Formula & Symmetry & System & Theory & Remark & Result \\
\hline
SnSCNF & Pnma, No. 62 & - & r2SCAN+rVV10 & - & net magnetization 0.00 Bohr magnetons per atom \\
Cr2HgSe3S & Imm2, No. 44 & - & hybrid DFT (HSE06) & - & computed Eg (direct) 0.74 eV \\
Al4C2SeS & I-4, No. 82 & - & DFT (r2SCAN) & - & density 3.19 g/cc; energy above the convex hull of competing phases 8 meV per atom; cohesive energy 5.02 eV per atom \\
MgSrF4 & Cmc21, No. 36 & - & hybrid DFT (HSE06) & - & computed Eg (direct) 9.15 eV; computed Eg^SOC 9.12 eV \\
BiAu5K12 & Immm, No. 71 & - & DFT (r2SCAN) & - & ΔEf -0.29 eV per atom \\
PtBaSi3 & I4mm, No. 107 & - & DFT (r2SCAN) & - & bulk modulus 96 GPa \\
V2TiC2 & R-3m, No. 166 & - & DFT (r2SCAN) & - & rigidity modulus 139 GPa; elastic modulus (E) 349 GPa \\
In2GeTe & I-42d, No. 122 & - & DFT (r2SCAN) & - & density 5.45 g/cc; energy above the convex hull of competing phases -9 meV per atom; cohesive energy 2.99 eV per atom \\
ZnFe6 & R-3m, No. 166 & (10-14) surface plane & DFT (r2SCAN) & - & vacuum work function 4.19 eV \\
Ti3V2Mn3 & Immm & - & DFT (r2SCAN) & - & bulk modulus 101 GPa \\
MgZnSi2P4 & I-4 & - & hybrid DFT (HSE06) & - & volume 20.0 Å3/atom \\
AgHgSbSe2 & P21/m & (11-1) surface & r2SCAN+rVV10 & perhaps lowered by a distortion & surface energy per unit area 0.30 J/m^2 \\
ZrYF7 & P21, No. 4 & - & diffusion Monte Carlo on cohesion (with LDA's fixed nodes, against r2SCAN) & - & cohesive energy correction ΔE_coh from diffusion quantum Monte Carlo 0.12 eV per atom \\
Mn2Fe3W(PO4)6 & R3 & - & the RPA on the spins' coupling (on r2SCAN+U's orbitals) & - & energy of antiparallel relative to parallel spins in the random phase approximation -14 meV per magnetic atom \\
Ru3CoCa2B4 & C2, No. 5 & - & DFT (r2SCAN) & - & net magnetization 0.00 Bohr magnetons per atom \\
SnAu2MgS4 & P-42m, No. 111 & (112) surface plane & DFT (r2SCAN) & - & surface energy per unit area 0.15 J/m^2 \\
CdHgO2 & C2/m, No. 12 & - & r2SCAN+rVV10 & - & density 9.53 g/cc; energy above the convex hull of competing phases -13 meV per atom; cohesive energy 2.84 eV per atom \\
Ruddlesden-Popper Cr2Sr3O7 & - & - & r2SCAN+U & - & density 5.41 g/cc; energy above the convex hull of competing phases 14 meV per atom \\
Ti3ZrAs2 & I4mm, No. 107 & - & DFT (r2SCAN) & - & volume 16.9 Å3/atom \\
Sn2Zn2As3P & C2, No. 5 & - & r2SCAN+rVV10 & - & density 5.34 g/cc; energy above the convex hull of competing phases 2 meV per atom; cohesive energy 3.13 eV per atom \\
CoAlF5 & Immm & - & PBE0 & - & computed Eg (direct) 6.01 eV; density 3.68 g/cc; energy above the convex hull of competing phases 35 meV per atom \\
Y4NiMn3O12 & P-1 & (1-12) surface & DFT (r2SCAN) & - & valence band maximum below the vacuum level 5.17 eV \\
VSn2 & Fddd & u: 5.9, double counting: fixed, bands: pbesol, kelvin: 600 & PBEsol+DMFT at 600 K with U = 5.9 eV and a fixed double counting, paramagnetic & - & Eg (DMFT, paramagnetic) 0.0 eV; m*/m_band (DMFT) 1.57; Sommerfeld constant per formula unit calculated within DMFT 9.8 mJ/(mol K²); largest long-time local moment (z component, paramagnetic DMFT) 0.59 Bohr magnetons; maximum root-mean-square z component of the instantaneous local moment in DMFT 2.03 Bohr magnetons \\
MgZr4O9 & C2/m & (100) surface & DFT (r2SCAN) & - & surface energy per unit area 1.04 J/m^2 \\